First-principles data

r2SCAN run on CaLaPt2P2 (space group P-3m1) finished: avg. imaginary dielectric constant from band-to-band transitions (800–2500 nm) = 21.8, mean absorption cross section per unit volume of a small sphere in water at wavelengths from 700 to 1350 nm = 6.6 μm² per μm³, mean absorption cross section per unit volume of a small sphere in water at wavelengths from 400 to 700 nm = 19.3 μm² per μm³